Formula, Symmetry, Case, experimental value, Theory, Remark, Result
Mn2Sb2Fe2O9, P21/c, -, -, r2SCAN meta-GGA, -, largest spin moment on one atom 3.950 μB
Ga₃NiEu₂, P6₃/mmc, -, -, PBE+U, -, largest spin moment on one atom 6.740 μB
Al₂InP₃, P3m1, sheared by +2.4% between the [0001] and [11̄00] axes, -, GW (G0W0@LDA), -, calculated smallest direct gap 2.295 eV
cubic PbTiO3, Pm-3m, -, "a = 3.96 Å (cubic perovskite); PbTiO3 (macedonite, tetragonal perovskite, P4mm): density = 7.82 g/cm³", DFT (PBEsol), -, density 8.366 g/cm³; mean distance to the nearest neighbour 2.121 Å; lattice constant a 3.918 Å; mean distance from the Ti site to its 6 nearest neighbours 1.959 Å
FeRuS₄, P2/m, +1% (010) biaxial strain, -, r2SCAN meta-GGA, -, calculated smallest direct gap 1.464 eV
VHfO₄, P2₁, FM, -, DFT-LDA, doubtful: it includes the strain energy of another functional's geometry, energy of formation -3.32 eV per atom
HfSSe, P3m1, -1% (0001) biaxial strain, -, PET-OMAD-S+D3(BJ) (machine-learned potential), -, "energy relative to the unstrained cell 1.937 meV/atom; mean in-plane stress, positive in tension -1.469 GPa"
PbFe₄Si₃, R3, -, -, DFT-LDA, -, volume 12.3 Å³ per atom
kesterite SnZnCu₂Se₄, -, -4.5% [001] uniaxial strain, -, DFT (PBE), -, mean transverse strain 1.761 %
ordered PbSe₀.₅Te₀.₅, C2/m, "ordered, space group C2/m", -, DFT (PBEsol), -, energy of formation -0.44 eV per atom
zinc-blende AlAs, F-43m, -0.5% biaxial strain in the (001) plane, "unstrained AlAs (zincblende, F-43m): electron mass = 0.35 m_e (300 K)", WC, doubtful, mean electron mass 0.31 electron masses
CuMg₄O₅, I4/mmm, -, -, r2SCAN meta-GGA, -, calculated band gap 0.00 eV
In3As2Sb, P3m1, -, -, MACE-MPA-0 (machine-learned potential), -, elastic constant C44 15.71 GPa; Poisson's ratio (Hill average) 0.327; Vickers hardness (empirical estimate) 2.724 GPa; longitudinal speed of sound in a polycrystal 3.624 km/s; transverse speed of sound in a polycrystal 1.837 km/s; elastic Debye temperature 193.3 K
SrK₂H₂I₂, P4/mmm, at a pressure of 4 GPa, -, r2SCAN+D3(BJ), -, volume 29.1 Å³ per atom
Co₃Ti₃SiGe₂, P6̄2m, -, -, DFT (PBEsol), doubtful, volume 13.1 Å³ per atom
ZrLi₂F₆, P3̄1m, -, -, DFT (PBE), doubtful, mean electron mass 4.62 electron masses